DFT results

| compound | functional | remark | result |
|---|---|---|---|
| cubic AlAs(100)/tetragonal ZnSnP2(100) heterointerface, fit 2 | r2SCAN+rVV10 with HSE06 band edges | not checked against measurements | valence band discontinuity ΔEv (positive if higher in AlAs) -0.20 eV; conduction band discontinuity ΔEc (positive if higher in AlAs) 0.06 eV |
| chalcopyrite MgGeAs2(110)/tetragonal AlInP2(100) [zincblende (110)] heterointerface | r2SCAN+rVV10 with dielectric-dependent hybrid r2SCAN band edges | not checked against measurements | valence band discontinuity ΔEv (positive if higher in MgGeAs2) 0.34 eV; conduction band discontinuity ΔEc (positive if higher in MgGeAs2) -0.35 eV |
| I-42d AgInTe2(110) on F-43m AgI(110) | r2SCAN+rVV10 with HSE06 band edges | not checked against measurements | valence band discontinuity ΔEv (positive if higher in AgInTe2) 0.59 eV; conduction band discontinuity ΔEc (positive if higher in AgInTe2) -0.89 eV |
| tetragonal AgAlS2(101)/monoclinic MgV2O6(001) heterointerface | r2SCAN+rVV10 with HSE06 band edges | - | valence band discontinuity ΔEv (positive if higher in AgAlS2) 2.23 eV; conduction band discontinuity ΔEc (positive if higher in AgAlS2) 1.44 eV |